Simulation summary

[DFT (r2SCAN)] Ga interstitial in hydrogenated amorphous silicon carbonitride (a-SiCN:H, 39 at.% H), charge 0, mean over cells' lowest sites (remark: not checked against measurements; the glass is a bond-switching model; the glass settled further in some cells): formation energy in the Ga-rich limit (bulk Ga reference) = 1.57 eV, solution energy relative to a free Ga atom = -1.27 eV
[r²SCAN+rVV10] W at the coincidence interface of Ru(0001) with two sheets of graphene, substituting on the most compressed Ru site, one solute atom per 0.82 nm², matched at 13:16 surface cells, rotated by 13.9°, graphene strained by -1% and -1% (remark: not checked against measurements; an idealized interface, with no sites tried inside the graphene): E_seg vs. substitutional solute in bulk Ru (E_seg < 0: segregation favored) = 0.10 eV
[ωB97M-V//r²SCAN+rVV10] non-crystalline SiO2 with 4.1 surface OH per nm², reaction O-H* + O-ZnMe* → (O)2Zn* + CH4 (later ligand exchange; following O-H* + ZnMe2 → O-ZnMe* + CH4; the grafted Zn is bonded to one O of the surface), 1.45 nm² cell (remark: not checked against measurements; one patch of a glass that a learned potential made): ΔE_rxn (separated products, best site found) = 0.04 eV
[DFT (r2SCAN)] a-InGaZnO4 (low density, 5.53 g/cc), O atom (neighbours Ga at 1.85 Å (which has 4 O), Zn at 2.04 Å (3 O), Zn at 2.05 Å (5 O), In at 2.14 Å (5 O)), defect-free, quenched sample 3 (remark: not checked against measurements; a learned potential made the glass): O 1s BE shift (initial state only) vs. mean O BE of the defect-free film = 0.62 eV
[DFT-LDA] rutile TiO2 with 2 La for Ti and 1 O vacancy in 8 formula units, lowest arrangement found, (110) film at -2% biaxial strain, space group P1, the ideal rutile cell's axes a ≤ b, single domain at 0 K and fixed strain (remark: the same calculation in r2SCAN+rVV10 missed its lab check; the rutile cell is probably only metastable; the rutile cell is partly reconstructed; for one orientation of the dopants; undoped rutile TiO2 comes out much too soft): mean static dielectric constant ε0 = 23.7, static dielectric constant perpendicular to the film = 13.4, static dielectric constant ε0 in the a direction = 19.9, static dielectric constant along b = 20.3, static relative permittivity along the c axis = 30.8
[DFT (r2SCAN)] fluorite CaF2, point defect P_{F}: distance between P and its nearest neighbor F in the +1 charge state = 1.75 Å, off-center displacement of P (charge state +1) = 0.44 Å, distance between P and its nearest neighbor F in the 0 charge state = 1.92 Å, off-center displacement of P (charge state 0) = 0.35 Å, distance between P and its nearest neighbor Ca in the -1 charge state = 2.54 Å, off-center displacement of P (charge state -1) = 0.01 Å
[PBE0-D3(BJ)//ωB97X-D3(BJ)] gaseous ZrCl2(NH2), name: amidodichlorozirconium (remark: not checked against measurements): VIE = 7.28 eV, AIE = 7.11 eV, vertical first electron affinity = 0.64 eV, adiabatic electron affinity = 0.75 eV, anion VDE = 0.99 eV
[HSE06 on r²SCAN geometries] amorphous In-Zn-O with In:Zn = 1:2, In atom (with a share of the trapped electrons; neighbours O at 2.18, 2.20, 2.26 and 2.36 Å; nearest metal Zn at 2.68 Å; 3.21 Å from the defect) at interstitial H (charge -1; as a hydroxyl; nearest metals Zn at 2.5 Å, Zn at 2.5 Å, Zn at 2.7 Å, In at 2.9 Å and Zn at 3.1 Å) (remark: such values missed their lab check, which had only other elements; a learned potential made the glass; it may ionize in a larger cell; metals trap two of the electrons, and in HSE06 such forms are almost never as stable as charge +1; includes a lasting rearrangement of the glass): nuclear quadrupole interaction constant C_Q(¹¹⁵In) = -258 MHz, quadrupolar asymmetry parameter ηQ = 0.27
[r²SCAN + T-matrix and Boltzmann transport] corundum (Al2O3), point defect Fe_{i}, charge +2, no free-carrier scattering, 1e20 defects/cm³, averaged over directions (remark: this method missed its lab check on dopants that give free carriers; the defect's scattering is probably a little low): lattice thermal conductivity at room temperature with defect scattering from force-constant changes only (defect mass neglected) = 32.7 W/(m·K)
[B2GP-PLYP-D3(BJ)//ωB97X-D3(BJ)] gaseous Br2, name: bromine (remark: not checked against measurements): vertical first electron affinity = 1.34 eV, adiabatic electron affinity = 2.63 eV, anion VDE = 3.89 eV
[r²SCAN+rVV10] a free-standing (110) film of 4 cation layers cut from tetragonal (P42/nmc) ZrO2, indexed on a 3.6 × 3.6 × 5.2 Å cell, with 2 H2O taken up on each face per 26 Å² cell (remark: not checked against measurements): relative change in interlayer spacing from the bulk value for cation layers 1 and 2 (layer 1 at the surface, mean of the two faces) = 0.0 %, relative change in interlayer spacing from the bulk value for cation layers 2 and 3 (layer 1 at the surface, mean of the two faces) = -0.2 %
[DFT (r2SCAN)] amorphous In-Ga-Zn-O (In:Ga:Zn = 5:1:6), Zn atom (bonded to 4 O; 2.40 Å from the defect) at an O vacancy (charge 0; the missing O was bonded to 2 In and 2 Zn; nearest metals Zn at 1.7 Å, In at 1.8 Å, In at 2.0 Å, Zn at 2.4 Å and Zn at 3.1 Å) (remark: such values missed their lab check; a learned potential made the glass): ⁶⁷Zn NMR quadrupolar coupling parameter C_Q = 44.5 MHz, quadrupolar asymmetry parameter ηQ = 0.39
[r²SCAN-D4//rev-vdW-DF2] sublimation Sn2(NEt2)2(Me)4Cl2(s) → Sn2(NEt2)2(Me)4Cl2(g), molecular crystal, space group C2/c, 4 formula units per primitive cell (remark: the same calculation in rev-vdW-DF2 missed its lab check on differences between like compounds): magnitude of the static lattice energy (vibrations neglected) = 133.0 kJ/mol, sublimation enthalpy at 298 K, estimated as the static lattice energy magnitude minus 2RT = 128.0 kJ/mol, D4 dispersion correction to the static sublimation energy = 73.8 kJ/mol
[r²SCAN+rVV10] TiN (100), bare, reaction MoCl5 → MoCl4* + Cl* at a full inhibitor layer of acetic acid (bound by AcOH → C2H3O2* + ½ H2; 5.6 per nm²), 1.78 nm² cell (remark: not checked against measurements; from a constrained structure, not a true saddle; the adsorbed precursor is ionized, so this holds only at about one per cell): ΔE‡ (from the adsorbed state) = 2.31 eV
[harmonic transition-state theory on r²SCAN+rVV10//rev-vdW-DF2] the reaction SiHCH3* → SiCH3* + H* on Si-terminated hexagonal MoSi2(10-11) (remark: the same calculation in rev-vdW-DF2 missed its lab check on barriers; no saddle was found on the path): decadic logarithm of the forward rate coefficient in s⁻¹ at 200 °C = 13.0, decadic logarithm of the forward rate coefficient in s⁻¹ at 300 °C = 13.1, decadic logarithm of the forward rate coefficient in s⁻¹ at 400 °C = 13.1, log10 kb (s⁻¹ per site, unit coverages) at 300 °C = 8.0
[DFT-LDA] polar orthorhombic (Pca21) ZrO2 with Mg on 3.12% of the cation sites and compensating vacancies on 1.56% of the O sites, (111) film at -2% biaxial strain, one quasi-random Zr31MgO63 cell, single domain, axis 1 the long one and 3 along the polarization as counted from fluorite (remark: not checked against measurements): elastic stiffness constant C11 = 420 GPa, elastic stiffness constant C22 = 394 GPa, elastic stiffness constant C33 = 367 GPa, elastic stiffness constant C23 = 137 GPa, elastic stiffness constant C13 = 145 GPa, elastic stiffness constant C12 = 185 GPa